Simulation summary

Task: estimate the r2SCAN result for Pd2Au in #139.
Answer: resistivity times mean free path, ρλ (in the basal plane) 7.170 10⁻¹⁶ Ω m² and resistivity times mean free path, ρλ (along c) 9.055 10⁻¹⁶ Ω m²